1. In₃PSb₂ (No. 156): PET-MAD-S 1.6 (machine-learned potential) formation energy -0.2 eV per atom